r2SCAN+rVV10 gives the reaction C2H5* → C2H5(g) (desorption of a radical) at a surface N atom on (0001̄) surface of AlN, hydrogen-terminated away from the reaction site (three-quarters of the surface atoms H-terminated, an adjacent N among them, A = 1.00 nm² per cell) an initial-state length of the breaking N–C bond of 1.50 Å.